DFT results

1. Na2Ni(SeO4)2·2H2O(01-2) surface in #2, outermost layer H, subsurface H, 2 O and Na, from the bulk band edges: r2SCAN+U ionization potential 7.21 eV
2. BaMg2Sb2 in P-3m1, (0001) surface, ending in half a plane of Ba over Sb, from the bulk band edges: HSE (remark: The ionisation energy lies outside the usual range, so it may be wrong) ionization potential 1.79 eV
3. Sr3Fe2O5Cl2(001) surface in #139, outermost layer Cl, subsurface Sr, from the bulk band edges: HSE ionization potential 6.64 eV
4. lead sesquioxide(01-18) surface in #148, outermost layer a half-occupied layer of O, subsurface Pb, a half-occupied layer of O and Pb, from the bulk band edges: r²SCAN ionization potential 5.73 eV